Calculated properties

amorphous Ga-Zn oxide (Ga:Zn = 1:5), 78 O atoms, defect-free, quenched sample 6 | r2SCAN (remark: not checked against measurements; a learned potential made the glass) | standard deviation over atoms of the initial-state O 1s shift: 0.33 eV | lowest initial-state O 1s binding-energy shift (relative to their mean): -0.55 eV | highest initial-state O 1s binding-energy shift (relative to their mean): 0.97 eV
Ga3AlP4 (P-43m), interstitial Zn, an ordered alloy | r²SCAN with HSE06 band edges (remark: a lower state may be missing; the guest may have taken a host atom's site; such peaks were too low in GaN) | emission peak if radiative (hole capture at charge 0): 0.58 eV
shorted thin-film capacitor of wurtzite-structured Zn0.67Mg0.33O(0001) with N-terminated VN(111) as top and bottom electrodes, 8 cation planes thick, ordered alloy with zigzag chains of the rarer cation, rock-salt VN strained to fit the film, abrupt single-domain model | PBEsol on r²SCAN+rVV10 geometries (remark: the same calculation in r2SCAN+rVV10 missed its lab check; an electrode reconstructed; a band edge may be pinned at the Fermi level; includes any change in the interface's bonding) | change in the electron barrier on polarization switching (pointing away from the electrode minus toward it): -0.40 eV
NH2/NH-terminated β-Si3N4(10-10) (4.5 NH2 nm⁻², 4.5 NH nm⁻²), band of the N-H stretch of NH bonded to two Si (5 modes per cell) at the reacting site before the step N-H* + HfCl4 → N-HfCl3* + HCl, 1.3 nm² cell | r²SCAN+rVV10 (remark: not checked against measurements) | infrared intensity (per cell, field normal to the surface): 17 km/mol
2L-CdBr2 (antiparallel, AbC AcB → AbC BaC sliding), sites lettered from the bottom, anions in capitals | LDA (remark: not checked against measurements) | energy of a shear domain wall (Frenkel-Kontorova model): 0.398 eV/nm | energy of a tensile domain wall (Frenkel-Kontorova model): 0.680 eV/nm | width of a tensile domain wall (Frenkel-Kontorova model): 5.03 nm
vitreous CaMgSi2O6, one triplet O2 molecule, at one cell's lowest site, centred 1.71 Å from the nearest atom of the undisturbed glass, closest contact O to Ca 2.46 Å | rev-vdW-DF2 on r²SCAN+rVV10 geometries (remark: not checked against measurements; a learned potential made the glass; bonds of the glass change; the search can miss sites where the gas takes an electron or reacts) | solution energy (from the free gas, negative if bound): 0.46 eV
HfZrO4 (Pc, #7), vacancy–vacancy defect pair (V(O)–V(O)), on the O site with 2 Hf + 1 Zr neighbours at a mean 2.11 Å and the O site with 2 Hf + 2 Zr neighbours at a mean 2.19 Å, net spin 1 μB at charge +3 and 0 μB at charge +2, in a metastable form at charge +3 | DD-r²SCAN (remark: one charge is never the lowest (negative U); the pair isn't bound at some charges; such values missed their lab check) | relaxation energy (charge +3, from the geometry of charge +2): 1.02 eV | Huang Rhys factor (charge +3, from the geometry of charge +2): 29 | effective phonon energy (charge +3, along the +3/+2 configuration coordinate): 29 meV | relaxation energy (charge +2, from the geometry of charge +3): 0.99 eV | Huang Rhys factor (charge +2, from the geometry of charge +3): 27 | effective phonon energy (charge +2, along the +3/+2 configuration coordinate): 29 meV
HfO2 (Pca21), Al on Hf's site next to Sc on Hf's site, charge -1, spin 1/2, about C1 symmetry, nucleus: O with 1 Al at 1.99 Å and 2 Hf at 2.05 to 2.17 Å, 2.32 Å from the atom with the most spin | DD-PBE0 on HSE06 geometries (remark: this charge is never the stable one; the electron may be partly the host's own) | isotropic ¹⁷O hyperfine coupling a: -41.3 MHz | axial ¹⁷O hyperfine coupling b (A∥ = a + 2b): -33.3 MHz | quadrupole coupling eQVzz/h of ¹⁷O: -2.30 MHz | net spin on the atom (in its Voronoi cell): 0.199 electrons
IrAl3 (P63/mmc), Na3As-type structure, in tension along [2-1-10], other stresses relaxed | r2SCAN (remark: past the first instability in r2SCAN) | strain energy (at 20% tensile strain): 257.0 meV/atom | strain energy (at 22.5% tensile strain): 307.6 meV/atom | strain energy (at 25% tensile strain): 357.5 meV/atom | strain energy (at 27.5% tensile strain): 406.6 meV/atom
GaAs, copper–hydrogen defect pair (Cu(Ga)–H(i)), net spin 1 μB at charge 0 and 0 μB at charge -1 | DD-r²SCAN (remark: such values missed their lab check) | relaxation energy (charge 0, from the geometry of charge -1): 0.07 eV | Huang Rhys factor (charge 0, from the geometry of charge -1): 4.4 | effective phonon energy (charge 0, along the 0/-1 configuration coordinate): 13 meV | relaxation energy (charge -1, from the geometry of charge 0): 0.08 eV | Huang Rhys factor (charge -1, from the geometry of charge 0): 5.1 | effective phonon energy (charge -1, along the 0/-1 configuration coordinate): 14 meV
amorphous oxide with a metal composition of In:Ga:Zn = 1:3:6, O atom (neighbours Ga at 1.83 Å (which has 4 O), Zn at 1.93 Å (4 O), Zn at 1.98 Å (4 O); 2.61 Å from the defect) at interstitial H (charge -1; as H on metal; nearest metals Ga at 1.6 Å, Ga at 2.0 Å, Ga at 2.9 Å, In at 3.0 Å and Zn at 3.3 Å) | HSE06 on r²SCAN geometries (remark: such values missed their lab check; a learned potential made the glass; usually not the lowest form at this charge) | quadrupole coupling C_Q of ¹⁷O: 5.84 MHz | field-gradient asymmetry η: 0.41
N-incorporated SiO2 on Si(001), Si atom (bonded to 1 O at 1.66 Å, 1 N at 1.70 Å and 2 Si at 2.33 to 2.42 Å; bonded to the added N; 1.1 Å into the Si from the interface) at a regular Si-Si bond with added N (charge -1; 1.0 Å into the Si from the interface) in a stack | HSE06 ΔSCF (remark: atoms' shifts narrowly missed their lab check; one small model of the interface; the frozen core made Si's shifts 12% too large in test molecules) | core-level Si 2p binding-energy shift (relative to the mean line inside the Si without the defect): 0.92 eV
ZrCl4 on chlorinated α-Al2O3(0001) (terminal Cl: 5.1 nm⁻², bridging OH: 5.1 nm⁻²), coverage 0.73 per nm², intact | r²SCAN+rVV10 | deformation energy of the surface: 1.28 eV | deformation energy of the adsorbate: 0.94 eV | interaction energy of the deformed adsorbate and surface: -2.62 eV | nonlocal dispersion term of the adsorption energy: -0.45 eV | zero-point energy change on adsorption: 0.03 eV | highest harmonic wavenumber of the adsorbate: 424 cm-1
Ni (Fm-3m), Zn migration by the vacancy mechanism, path: the lowest for long-range travel, on Ni's site, paired with a vacancy of Ni | PBEsol | migration barrier: 1.26 eV
(101) surface of α-cristobalite SiO2 with 4.9 Q³ silanols/nm², band of the bend of OH bonded to Si (the 2nd highest in wavenumber of 3 such; one mode per cell) at the reacting site after the step O-H* + Si(nPr)(OMe)3 → O-Si(OMe)3* + C3H8, 1.6 nm² cell | r²SCAN+rVV10 (remark: such values missed their lab check in r2SCAN+rVV10; the product may have lower forms) | harmonic wavenumber: 1002 cm-1 | harmonic wavenumber with D in place of H: 775 cm-1
Al2O3/GaN(0001), O atom (bonded to 1 H at 0.99 Å and 2 Al at 1.86 to 1.87 Å; bonded to the added H; 1.3 Å into the amorphous Al2O3 from the interface at the N face (000-1) of GaN) at interstitial H (charge +1; 2.1 Å into the amorphous Al2O3 from the interface at the N face (000-1) of GaN) in a stack | r²SCAN ΔSCF on HSE06 geometries (remark: atoms' shifts narrowly missed their lab check; one small model of the interface; the glass has partly ordered; includes a wider rearrangement of the stack) | core-level O 1s binding-energy shift (relative to the mean line inside the amorphous Al2O3 without the defect): 1.98 eV